compound	functional	remark	reaction threshold energy from thermochemistry at 0 K [eV]
gas-phase dissociative ionization e⁻ + GeMeI2 → GeMeI + I⁺ + 2 e⁻	r2SCAN-D4//ωB97X-D3(BJ)	not checked against measurements	12.07
reaction SnH3Cl(g) + e⁻ → SnH2Cl⁻(g) + H(g)	r2SCAN-D4//ωB97X-D3(BJ)	not checked against measurements	0.54